Calculated properties

DFT (PBEsol) gives TaVO5 (P2/m) ((001)-plane biaxial strain: +3%) a strain energy E_s of 4.100 meV per atom and a ⟨σ_∥⟩ (tension positive) of 1.554 GPa. MACE-MPA-0 (machine-learned potential) gives CoPt3Ge4 (Pm) (-1.6% biaxial strain in the (010) plane) a strain energy E_s of 4.464 meV per atom and a ⟨σ_∥⟩ (tension positive) of -2.815 GPa. PET-OMAD-S+D3(BJ) (machine-learned potential) gives YLuV2O8 (I-4m2) ((001)-plane biaxial strain: +1%) a strain energy E_s of 1.815 meV per atom and a ⟨σ_∥⟩ (tension positive) of 2.279 GPa. DFT (PBEsol) predicts that SiO2 (silicon dioxide) (Ama2) ((100)-plane biaxial strain: +2%) has a strain energy E_s of 1.711 meV per atom and a ⟨σ_∥⟩ (tension positive) of 1.240 GPa. DFT (PBEsol) gives Si3GeC2 (Cc) (+2.4% biaxial strain in the (001) plane) a strain energy E_s of 17.34 meV per atom and a ⟨σ_∥⟩ (tension positive) of 8.702 GPa. PBE+D4 predicts that Ga2NAs (P-4m2) (+2.25% shear strain between [001] and [110]) has a strain energy E_s of 1.352 meV per atom and a shear stress component of 1.400 GPa. PET-MAD-S 1.6 (machine-learned potential) gives Ni4Si3Ge (Pm) (+1% uniaxial strain along [100]) a strain energy E_s of 0.443 meV per atom and a uniaxial tensile stress (negative in compression) of 1.183 GPa. DFT (r2SCAN) gives YScIn2N4 (Cm) ((100) in-plane biaxial strain of +2%, no out-of-plane cell relaxation) a strain energy E_s of 13.13 meV per atom and a ⟨σ_∥⟩ (tension positive) of 8.181 GPa. DFT (PBE) predicts that ordered Hf0.5Ti0.5O2 (C2/m) ((010) in-plane biaxial strain of +3%, no out-of-plane cell relaxation) has a strain energy E_s of 28.08 meV per atom and a ⟨σ_∥⟩ (tension positive) of 10.53 GPa. DFT (PBE) gives ordered NaTa0.5Nb0.5O3 (P4/mmm) ([001], [100] shear strain component = +3.38%) a strain energy E_s of 3.463 meV per atom and a shear stress component of 2.614 GPa. DFT (PBE) predicts that Mg4As2O9 (P-3c1) (-3.6% biaxial strain in the (0001) plane) has a strain energy E_s of 32.22 meV per atom and a ⟨σ_∥⟩ (tension positive) of -14.84 GPa. CHGNet 0.3.0 (machine-learned potential) gives Fe2O3 (iron(III) oxide) (R-3c) ([1-100] axis strained uniaxially by +0.5%) a strain energy E_s of 0.114 meV per atom and a uniaxial tensile stress (negative in compression) of 0.730 GPa. CHGNet 0.3.0+D3(BJ) (machine-learned potential) gives AgBiS2 (R-3m) (+2.4% uniaxial strain along [11-20]) a strain energy E_s of 0.666 meV per atom and a uniaxial tensile stress (negative in compression) of 0.426 GPa. MACE-MPA-0 (machine-learned potential) predicts that ordered Hg0.25Zn0.75S (P3m1) ((10-10) in-plane biaxial strain of +2%, no out-of-plane cell relaxation) has a strain energy E_s of 7.542 meV per atom and a ⟨σ_∥⟩ (tension positive) of 2.644 GPa. PET-OMAD-S (machine-learned potential) predicts that CuCoTiO4 (Imma) ((001) in-plane biaxial strain of -1.5%, no out-of-plane cell relaxation) has a strain energy E_s of 6.311 meV per atom and a ⟨σ_∥⟩ (tension positive) of -7.158 GPa. optB88-vdW predicts that 1T-hafnium diselenide (P-3m1) ((0001)-plane biaxial strain: +0.8%) has a strain energy E_s of 1.458 meV per atom and a ⟨σ_∥⟩ (tension positive) of 1.137 GPa. PET-OMat-S (machine-learned potential) predicts that ordered Mg0.5Zn0.5O (R-3m) ([1-100] axis strained uniaxially by -0.8%) has a strain energy E_s of 0.442 meV per atom and a uniaxial tensile stress (negative in compression) of -1.782 GPa. DFT (PBE) gives HfSiO4 (hafnium orthosilicate) (F-43m) ((001)-plane biaxial strain: +2%) a strain energy E_s of 4.141 meV per atom and a ⟨σ_∥⟩ (tension positive) of 1.504 GPa. PET-OMat-S (machine-learned potential) gives Cd3MnO4 (Pm-3m) ([001] axis strained uniaxially by -3%) a strain energy E_s of 4.809 meV per atom and a uniaxial tensile stress (negative in compression) of -4.042 GPa. DFT (PBE) predicts that HfGeSi2O8 (I-4m2) (+0.8% biaxial strain in the (001) plane) has a strain energy E_s of 1.212 meV per atom and a ⟨σ_∥⟩ (tension positive) of 2.225 GPa. PET-MAD-S 1.6 (machine-learned potential) gives HfN (hafnium mononitride) (P63/mmc) ((0001)-plane biaxial strain: -2%) a strain energy E_s of 16.08 meV per atom and a ⟨σ_∥⟩ (tension positive) of -11.88 GPa. PET-MAD-S 1.6 (machine-learned potential) predicts that GeSi5 (I-4m2) (-1.5% biaxial strain in the (110) plane) has a strain energy E_s of 4.109 meV per atom and a ⟨σ_∥⟩ (tension positive) of -2.213 GPa. rigid-ion Morse (force field) gives titania-B ((001) in-plane biaxial strain of +3%, no out-of-plane cell relaxation) (remark: doubtful: it relaxed to a cell whose proportions differ from the given one's by over 8%) a strain energy E_s of 28.34 meV per atom and a ⟨σ_∥⟩ (tension positive) of 11.29 GPa. PBE+D3 gives ordered In0.75Ga0.25P (P-4m2) ((001)-plane biaxial strain: +0.8%) a strain energy E_s of 0.764 meV per atom and a ⟨σ_∥⟩ (tension positive) of 0.730 GPa.